| Compound | System | Functional | Si(central)–P(leaving) Wiberg index | Intrinsic atomic orbital partial charge on the central silicon atom [e] | Leaving P atom charge (IAO) [e] |
|---|---|---|---|---|---|
| second transition state in the aqueous cleavage of the Si-P bond of Si(OH)3-PH2 (a cluster model of phosphorus-doped silicon) by OH⁻ | 3 further explicit waters, etchant at 1 mol/L, associative path; at this point: Si-P breaks | ωB97M-V/SMD//B3LYP-D4 | 0.39 | 1.79 | -0.57 |